Simulation summary

When interstitial Cu in alpha-quartz SiO2 in P3221 (charge +2, spin 1/2, about C1 symmetry, nucleus: O with 2 Si at 1.65 to 1.67 Å and 1 Cu at 2.26 Å, 2.26 Å from the atom with the most spin) is calculated with DFT-HSE06, the a_iso(¹⁷O) is -19.3 MHz, the anisotropic ¹⁷O hyperfine coupling constant b (A∥ = a + 2b) is -6.56 MHz, the Voronoi atomic spin population ρ is 0.032 electrons, the atomic s spin population ρ_s (PAW sphere) is 0.002 electrons and the net p-electron spin within the atom's projector augmented-wave sphere is 0.029 electrons. When molybdenum at an interstitial site in monoclinic HfO2 (charge +3, spin 1/2, about C1 symmetry, nucleus: O with 1 Mo at 2.04 Å and 4 Hf at 2.13 to 2.50 Å, 2.04 Å from the atom with the most spin) is calculated with r2SCAN on HSE06 geometries (remark: in a test radical the isotropic part was over 25% off the all-electron value), the a_iso(¹⁷O) is -8.26 MHz and the anisotropic ¹⁷O hyperfine coupling constant b (A∥ = a + 2b) is -6.14 MHz. We ran DD-PBE0 on HSE06 geometries on a silicon substitutional on aluminum next to an oxygen vacancy defect in sapphire (Al2O3) (charge 0, spin 1/2, about C1 symmetry, nucleus: O with 3 Al at 1.81 to 1.90 Å, 2.2 Å from the atom with the most spin) (remark: this charge is never the stable one) and found that its a_iso(¹⁷O) is -48.3 MHz, its anisotropic ¹⁷O hyperfine coupling constant b (A∥ = a + 2b) is -6.90 MHz, its nuclear quadrupole coupling constant of ¹⁷O is 2.12 MHz and its Voronoi atomic spin population ρ is 0.044 electrons. When a nitrogen substitutional on oxygen in ZnO (charge +2, spin 1/2, about Cs symmetry, nucleus: O with 1 N at 1.36 Å and 1 Zn at 2.00 Å, 1.36 Å from the atom with the most spin) is calculated with DFT-HSE06 (remark: this charge is never the stable one), the a_iso(¹⁷O) is -35.9 MHz, the anisotropic ¹⁷O hyperfine coupling constant b (A∥ = a + 2b) is -61.2 MHz, the nuclear quadrupole coupling constant of ¹⁷O is -10.9 MHz, the asymmetry parameter η is 0.77, the Voronoi atomic spin population ρ is 0.351 electrons and the atomic s spin population ρ_s (PAW sphere) is 0.007 electrons. When an oxygen vacancy defect in hafnon (HfSiO4) (charge -1, spin 1/2, about Cs symmetry, nucleus: O with 1 Si at 1.69 Å and 2 Hf at 2.09 to 2.23 Å, 3.94 Å from the atom with the most spin, mean of 2 alike) is calculated with DFT-HSE06 (remark: this charge is never the stable one), the a_iso(¹⁷O) is -11.3 MHz, the anisotropic ¹⁷O hyperfine coupling constant b (A∥ = a + 2b) is -1.54 MHz, the Voronoi atomic spin population ρ is 0.011 electrons, the atomic s spin population ρ_s (PAW sphere) is 0.001 electrons and the net p-electron spin within the atom's projector augmented-wave sphere is 0.005 electrons. When a titanium substitutional on zirconium in monoclinic ZrO2 in P2_1/c (charge -2, spin 1, about C1 symmetry, nucleus: O with 3 Zr at 2.11 to 2.19 Å and 1 Ti at 2.31 Å, 2.31 Å from the atom with the most spin) is calculated with DD-PBE0 on HSE06 geometries, the a_iso(¹⁷O) is 1.60 MHz, the anisotropic ¹⁷O hyperfine coupling constant b (A∥ = a + 2b) is 0.51 MHz, the nuclear quadrupole coupling constant of ¹⁷O is -0.71 MHz and the Voronoi atomic spin population ρ is 0.027 electrons. We ran PBEsol on HSE06 geometries on nitrogen at an interstitial site in HfZrO4 in Pc (polar orthorhombic phase, Hf and Zr in alternate (001) planes, charge +2, spin 1/2, about C1 symmetry, nucleus: O with 1 N at 1.37 Å, 2 Hf at 2.25 to 2.27 Å and 1 Zr at 2.54 Å, 1.37 Å from the atom with the most spin) and found that its a_iso(¹⁷O) is -12.4 MHz, its anisotropic ¹⁷O hyperfine coupling constant b (A∥ = a + 2b) is -19.6 MHz, its nuclear quadrupole coupling constant of ¹⁷O is -11.5 MHz and its Voronoi atomic spin population ρ is 0.112 electrons. When a magnesium substitutional on gallium in monoclinic Ga2O3 (charge 0, spin 1/2, on the Ga site with 6 O at a mean 2.00 Å, about C1 symmetry, nucleus: O with 3 Ga at 1.84 to 1.96 Å, 3.05 Å from the atom with the most spin) is calculated with DFT-HSE06, the a_iso(¹⁷O) is -3.78 MHz, the anisotropic ¹⁷O hyperfine coupling constant b (A∥ = a + 2b) is -3.89 MHz, the nuclear quadrupole coupling constant of ¹⁷O is 4.73 MHz, the asymmetry parameter η is 0.45, the Voronoi atomic spin population ρ is 0.020 electrons and the atomic s spin population ρ_s (PAW sphere) is 0.001 electrons. We ran DFT-HSE06 on a sulfur substitutional on oxygen in InGaZnO4 in P2/m (Ga and Zn ordered in rows, charge +3, spin 1/2, on the O site with 3 In and 1 Zn at a mean 2.12 Å, about C1 symmetry, nucleus: O with 1 Zn at 2.02 Å, 2 In at 2.16 to 2.20 Å and 1 S at 2.27 Å, 2.27 Å from the atom with the most spin) (remark: this charge is never the stable one) and found that its a_iso(¹⁷O) is -93.5 MHz, its anisotropic ¹⁷O hyperfine coupling constant b (A∥ = a + 2b) is -48.4 MHz, its nuclear quadrupole coupling constant of ¹⁷O is -4.41 MHz, its asymmetry parameter η is 0.30, its Voronoi atomic spin population ρ is 0.301 electrons and its atomic s spin population ρ_s (PAW sphere) is 0.013 electrons. We ran DD-PBE0 on HSE06 geometries on a lithium substitutional on indium in bixbyite In2O3 (charge -1, spin 1/2, on the In site with 6 O at a mean 2.19 Å, about C1 symmetry, nucleus: O with 1 Li at 2.09 Å and 3 In at 2.15 to 2.18 Å, 2.92 Å from the atom with the most spin) (remark: this charge is never the stable one) and found that its a_iso(¹⁷O) is -5.32 MHz, its anisotropic ¹⁷O hyperfine coupling constant b (A∥ = a + 2b) is -6.68 MHz, its nuclear quadrupole coupling constant of ¹⁷O is 2.66 MHz and its Voronoi atomic spin population ρ is 0.036 electrons. We ran DFT-HSE06 on an oxygen vacancy defect in cubic Y2O3 in Ia-3 (charge +1, spin 1/2, about C1 symmetry, nucleus: O with 4 Y at 2.24 to 2.34 Å, 4.54 Å from the atom with the most spin) and found that its a_iso(¹⁷O) is -8.09 MHz, its anisotropic ¹⁷O hyperfine coupling constant b (A∥ = a + 2b) is -2.22 MHz, its nuclear quadrupole coupling constant of ¹⁷O is 0.63 MHz, its asymmetry parameter η is 0.66, its Voronoi atomic spin population ρ is 0.033 electrons and its atomic s spin population ρ_s (PAW sphere) is 0.001 electrons.